Within DFT (PBEsol), a boron dopant on a carbon site in C1 Hf2 Zn1 (P6<sub>3</sub>/mmc, hexagonal) (1 in 8) is found to have an energy of substitution of 1.31 eV. A hafnium dopant on an yttrium site in Al1 N4 Sc1 Y2 (C2/m, monoclinic) (1 in 8) was studied in DFT (PBEsol), where its energy of substitution equals -0.92 eV. A vanadium dopant on a molybdenum site (site 4 of 4) in Mo7 W5 (P2/m, monoclinic) (1 in 14) was studied in MACE-MPA-0 (machine-learned potential), where its energy of substitution equals -0.52 eV. Sc substituting for Te (3-fold site) in GeAs2Te4 (R-3m) (1 in 16) was studied in rVV10 (remark: doubtful), where its energy of substitution equals -1.30 eV. Sb substituting for Sn (site 2 of 2) in NbPd12Sn3 (P4/mmm) (1 in 6) was studied in r2SCAN meta-GGA, where its energy of substitution equals 0.63 eV. Within BEEF-vdW, an aluminum dopant on a zinc site in Cd3 S1 Se3 Zn1 (Amm2, orthorhombic) (1 in 4) (remark: doubtful: it includes the strain energy of another functional's geometry) is found to have an energy of substitution of 0.26 eV. Within r²SCAN+rVV10, a zinc dopant on a copper site (8-fold site) in Cu3 Sr5 (Fmmm, orthorhombic) (1 in 12) is found to have an energy of substitution of -0.59 eV. Within MACE-MPA-0 (machine-learned potential), a germanium dopant on a silicon site in pyrite-type SiN<sub>2</sub> (1 in 8) is found to have an energy of substitution of 2.69 eV.